First-principles data

AcTaO₄ in P2₁/c, #14 by r²SCAN (remark: without LO-TO splitting) -> highest optical phonon frequency at Γ 867 cm⁻¹
MoB2O6 in Cm by r2SCAN+rVV10 (remark: without LO-TO splitting) -> highest optical phonon frequency at Γ 1365 cm⁻¹
PbSO₄ (lead sulfate) in I4₁/a, #88 by r²SCAN -> magnetic moment per atom 0.00 μB/atom
Ba₂BiBrCl₆ in Imm2, #44 by HSE -> calculated band gap 3.00 eV
BaMg2CoH8 in Pmmm by r2SCAN+rVV10 -> volume per atom 10.6 Å³ per atom
Hg₃GeSeS₄ in P1, #1 by r²SCAN -> ΔH_f -0.28 eV atom⁻¹
PtTe in R-3m by r²SCAN -> majority-minus-minority spin polarisation of the current 0.0 %, mean plasma frequency ω_p,∥ parallel to the layers 6.40 eV
Ca(SCN)2 in P-421m, gap: HSE06, wavelength: 546, thickness: 500 by r2SCAN with independent particles and HSE06's gap, at 546 nm -> refractive index at 546 nm (for photon energies below the direct gap) 2.05, refractive-index anisotropy Δn at 546 nm (when below the direct energy gap) 0.837
BiGa(BO₃)₂ in C2, #5 by r²SCAN -> crystallographic density D_x 4.98 g/cm^3, cohesive energy 5.60 eV atom⁻¹
Zr₂PTe₂ in R3̄m, #166 by r2SCAN+rVV10, for the best-conducting or the mean polarisation (remark: above a zero of ε1 at 1.35 eV that is too damped to count) -> lowest plasmon energy ħω_p (highest-conductivity or averaged polarization) 18.03 eV
LiBH4 in P213 by rev-vdW-DF2 -> magnetic moment per atom 0.00 μB/atom
SrNiP in P63/mmc by r2SCAN, for its lowest face -> specific surface energy 0.94 J/m^2, work function Φ 3.27 eV
CaTe in P63/mmc, no spin by r2SCAN+rVV10 -> crystallographic density D_x 3.54 g/cm^3, cohesive energy 4.10 eV atom⁻¹ [measured: CaTe (B1, Fm-3m): density 4.33 g/cm³; CaTe (Fm-3m): cohesive energy 662 kJ/mol, or 3.43 eV per atom (heats of formation)]
AuScO₂ in R3̄m, #166 by HSE -> ΔH_f -2.32 eV atom⁻¹
BaSnP2S6 in Pc by r2SCAN+rVV10 -> crystallographic density D_x 3.43 g/cm^3, cohesive energy 4.03 eV atom⁻¹
Na₅Li₄Ca₃O₄ in P3̄m1, #164 by r²SCAN -> magnetic moment per atom 0.00 μB/atom
LiTlI2 in I4/mcm by r2SCAN+rVV10 -> calculated band gap 1.82 eV
La₃Sb in Pm3̄m, #221 by r²SCAN -> calculated band gap 0.00 eV
LiRaF₃ in P6₃/mmc, #194 by r2SCAN+rVV10 -> maximum zone-center phonon frequency without the nonanalytic correction 514 cm⁻¹, position of the strongest IR band 393 cm⁻¹, strength of the most intense infrared absorption line normalised to the summed strength of all lines 36 %, IR intensity of the strongest mode 495 km/mol per formula unit, total IR intensity per unit volume 20.64 km/mol per Å³
HfNb₃Ga₂C₂ in P3m1, #156 by phonons alone in PBEsol, at 300 K -> electron mean free path at 300 K 7.3 nm
ordered Na₀.₅Li₀.₅PbF₃ in R3, #146 by HSE -> calculated band gap 5.80 eV
HfZnAl₂ in P4₂/mmc, #131 by r²SCAN -> volume per atom 16.3 Å³ per atom
BaUO2Br6 in P21 by r²SCAN -> crystallographic density D_x 4.33 g/cm^3, ΔE vs. competing phases 11 meV/atom, cohesive energy 4.06 eV atom⁻¹
NaTaO₃ (sodium tantalate) in R3c, #161 by r2SCAN+rVV10 -> electron density-of-states effective mass 2.024 m_e, electron effective mass in the lightest direction 0.59 m_e, maximum directional electron effective mass 0.69 m_e, vertical energy gap from the conduction band edge to the next band up 0.00 eV, valence-band DOS effective mass 16.602 m_e, minimum eigenvalue of the hole effective-mass tensor 3.788 m_e